Simulation summary

* Bi4Ge3O12 in No. 220: G0W0 from r2SCAN calculated QP gap at the G0W0 level 5.63 eV; vs observed: band gap 4.1 eV (eulytite, 298 K, approximate)
* Hf3Ge2 in No. 127: PBEsol incompressibility 143 GPa
* Bi2SnTe4 in No. 166: r2SCAN+rVV10 shear elastic modulus 21 GPa, Young's modulus E 51 GPa
* Zr4C3N in No. 166, interstitial cobalt: r2SCAN binding energy Eb of one inserted Co atom -4.99 eV, ΔV_rel(Co_i) 14.0 Å^3, change in the cell's net magnetic moment due to a single cobalt interstitial 0.00 Bohr magnetons
* BaZnOS in No. 63: DD-RSH-CAM with spin-orbit coupling calculated difference between the lowest direct and fundamental band gaps (E_dir − Eg) in DD-RSH-CAM 0.36 eV
* PbLa2S4 in I-42d, (112) surface: r2SCAN+rVV10 surface formation energy 0.75 J m⁻²
* HfTaGe in Pnma: r2SCAN+rVV10 heat of formation -0.66 eV atom⁻¹
* Sr24NbV15O64 in No. 160: HSE06 calculated Eg^SOC 5.28 eV
* perovskite NaSbO3 in No. 62: r2SCAN+rVV10 heat of formation -1.80 eV atom⁻¹
* La4Ni3Au(001) in No. 25: r2SCAN (remark: on the first side of (001), N next to La, H to La and Ni) r2SCAN activation energy for dissociation of adsorbed NH3 0.60 eV, r²SCAN co-adsorption energy of adjacent NH3 fragments -1.85 eV, r2SCAN transition-state energy for NH3 dissociation -0.041 eV
* LiAlS2(100) in No. 33: r2SCAN+rVV10 surface formation energy 0.77 J m⁻²
* Ba3Al2Si3 in No. 63: r2SCAN density 4.04 g/cm^3, E_hull (compound itself excluded from the hull) 54 meV atom⁻¹, cohesive energy 3.84 eV atom⁻¹, density of states at the Fermi energy 0.20 per eV per atom